Simulation summary

[r²SCAN with spin–orbit coupling] CrF6LiSr (space group No. 149): magnetocrystalline anisotropy constant = 0.0029 MJ/m³, magnetocrystalline energy = 0.0022 meV per magnetic atom
[r²SCAN with spin–orbit coupling] MnPtRhZn (space group No. 216): magnetocrystalline anisotropy constant = 0.94 MJ/m³, magnetocrystalline energy = 0.33 meV per magnetic atom
[r²SCAN with spin–orbit coupling] HfNi10Sc (space group No. 47): magnetocrystalline anisotropy constant = 0.22 MJ/m³, magnetocrystalline energy = 0.021 meV per magnetic atom, μ₀H_K = 2.1 T, κ (magnetic hardness) = 2.02, upper limit of the energy product = 14 kJ/m³
[r²SCAN with spin–orbit coupling] Co2FeTa (space group No. 123): magnetocrystalline anisotropy constant = -1.40 MJ/m³, magnetocrystalline energy = -0.14 meV per magnetic atom
[r²SCAN with spin–orbit coupling] Fe2Pd6Ge (space group Fmmm): magnetocrystalline anisotropy constant = 0.48 MJ/m³, magnetocrystalline energy = 0.20 meV per magnetic atom, μ₀H_K = 1.7 T, κ (magnetic hardness) = 1.12, upper limit of the energy product = 97 kJ/m³
[r²SCAN with spin–orbit coupling] Co3Ga (space group No. 194): magnetocrystalline anisotropy constant = 3.04 MJ/m³, magnetocrystalline energy = 0.29 meV per magnetic atom, μ₀H_K = 6.1 T, κ (magnetic hardness) = 1.56, upper limit of the energy product = 313 kJ/m³
[r²SCAN with spin–orbit coupling] C20H16MnN6O10 (space group No. 2): magnetocrystalline anisotropy constant = 0.0018 MJ/m³, magnetocrystalline energy = 0.0055 meV per magnetic atom
[r²SCAN with spin–orbit coupling] CFe2GeSc (space group No. 63): magnetocrystalline anisotropy constant = 0.71 MJ/m³, magnetocrystalline energy = 0.14 meV per magnetic atom